Computed values

r²SCAN+rVV10 gives ordered Cs2.5Li0.5Sb [P63/mmc] a computed least direct gap of 0.88 eV and a computed band gap with spin-orbit coupling of 0.47 eV.
r²SCAN predicts that KSi [I41/acd] has an electron effective mass of 0.41 electron masses.